First-principles data

Sc4PtZnAlGa (R3m); PET-OMat-S (machine-learned potential); heat of formation -0.67 eV atom⁻¹
KTaO₂ (R3m, no. 160); SevenNet-l3i5 (machine-learned potential); heat of formation -2.03 eV atom⁻¹
La₉Ir₂Sn₃ (P3̄m1, no. 164); GGA-PBEsol; heat of formation -0.50 eV atom⁻¹
TiMo₂Cu (P4mm, no. 99); PET-OMat-S (machine-learned potential); heat of formation -0.02 eV atom⁻¹
Cs₂NaAgF₆ (Fm3̄m, no. 225); SevenNet-0 (machine-learned potential); heat of formation -2.11 eV atom⁻¹
B4N3Sb (Amm2); HSE (remark: doubtful: it includes the strain energy of another functional's geometry); heat of formation -0.11 eV atom⁻¹
ordered Ga₀.₈Al₀.₂Sb (Cm, no. 8); r²SCAN; heat of formation -0.23 eV atom⁻¹
ZnCdHg4S2Se4 (Cm); PET-OMat-S (machine-learned potential); heat of formation -0.34 eV atom⁻¹
Pb₃CdSSe₃ (Cm, no. 8); DFT-LDA (remark: doubtful: it includes the strain energy of another functional's geometry); heat of formation -0.50 eV atom⁻¹
ScAgV₂O₇ (C2, no. 5); r²SCAN; heat of formation -2.59 eV atom⁻¹
Zr2Ti4TaMoGe4 (I4mm); r²SCAN; heat of formation -0.58 eV atom⁻¹
Co5NiSe8 (F-43m); GGA-PBEsol; heat of formation -0.37 eV atom⁻¹
HgCu₅ (P6̄2m, no. 189); RPA@r2SCAN; heat of formation 0.05 eV atom⁻¹
HgCd₄Se₂Te₃ (R3m, no. 160); GGA-PBEsol; heat of formation -0.38 eV atom⁻¹
MnCo₃Al₂ (P3̄m1, no. 164); SevenNet-l3i5 (machine-learned potential); heat of formation -0.48 eV atom⁻¹
ordered Hf₀.₅Zr₀.₅Rh₂ (F4̄3m, no. 216); r²SCAN; heat of formation -0.64 eV atom⁻¹
Zr₃C₂N (Immm, no. 71); OFR2; heat of formation -1.42 eV atom⁻¹
Hf₃Ti₃CN₂ (P31m, no. 157); r²SCAN; heat of formation -1.15 eV atom⁻¹
Cs₂CaPbBr₆ (Fm3̄m, no. 225); vdW-DF-cx (remark: doubtful: it includes the strain energy of another functional's geometry); heat of formation -2.03 eV atom⁻¹
Pb5SnS5Te (P3m1); SevenNet-l3i5 (machine-learned potential); heat of formation -0.44 eV atom⁻¹
Zr7TiSi8 (Cm); PET-OMAD-S (machine-learned potential); heat of formation -1.00 eV atom⁻¹
AgPbSeF (P4/nmm, no. 129); optB88-vdW; heat of formation -1.16 eV atom⁻¹
Cr₃Mo₅ (Im3̄m, no. 229); SevenNet-l3i5 (machine-learned potential); heat of formation 0.06 eV atom⁻¹
Na₂CaBr₄ (I4/mmm, no. 139); rMS-RPBEl; heat of formation -1.68 eV atom⁻¹